Computed values

diamond (carbon), Fe in an interstitial position, defect charge -1, spin magnetic moment 1 μ_B by GGA-PBEsol (remark: rough, as its spin state depends on the k-points) => d(Fe–C) to the closest C atom 1.70 Å, 2nd to 4th shortest Fe–C interatomic distance 1.81 Å, distance between Fe and its 5th closest C neighbour 1.81 Å, iron–carbon separation for the 6th to 7th closest neighbouring carbon atoms 1.82 Å, iron–carbon separation for the 8th to 9th closest neighbouring carbon atoms 2.02 Å
4H-SiC (space group P63mc), interstitial Fe, 4H polytype, neutral, 2 unpaired electrons by HSE (remark: from a small supercell, whose images affect the defect strongly) => d(Fe–C) to the closest C atom 1.85 Å, Fe–C stretching force constant for the nearest C atom 14.5 eV/Å², d(Fe–C) for the 2nd–3rd nearest C atoms 2.03 Å, k_stretch(Fe–C) for the 2nd–3rd closest C atoms to Fe 12.3 eV/Å², distance between Fe and its 4th closest C neighbour 2.04 Å, spring constant along the line from iron to the 4th closest carbon atom 10.6 eV/Å²